DFT results

At the PBEsol level, the junction in Si obtained by diffusing P for 0.001 s at 1250 °C from a 35 nm surface layer at 1×10²¹ cm⁻³ into a substrate with 1×10¹⁸ cm⁻³ In shows a R$_s$ of 131 Ω/sq and an active dopant concentration at the surface of 42.6 10¹⁹ cm⁻³.